Simulation summary

## a-SiO2 with OH coverage of 4.1 nm⁻², C atom (in C4H13N2Si; bonded to 3 H and N; one of 4 alike) of the adsorbed product of the step O-H* + SiH(NMe2)3 → O-SiH(NMe2)2* + HNMe2, coverage 0.69 per nm²
r2SCAN+rVV10 results
remark: one small patch, and a learned potential made the glass; the surface is metastable, as it has a lower form; the product may have lower forms
shortest C–H bond length: 1.09 Å
longest C–H bond length: 1.10 Å
d_C-N: 1.45 Å
z coordinate relative to the highest non-hydrogen atom of the slab without adsorbate: 1.6 Å

## Mo(110)-(2×1) with 0.5 ML of O in threefold hollow sites, C atom (bonded to 2 H and 2 C; C-C 1.51 to 1.52 Å) of intact adsorbed BuSH, coverage 0.89 per nm²
r2SCAN+rVV10 results
remark: at best metastable, as a reacted form is lower
shortest C–H bond length: 1.10 Å
longest C–H bond length: 1.11 Å
z coordinate relative to the highest non-hydrogen atom of the slab without adsorbate: 2.2 Å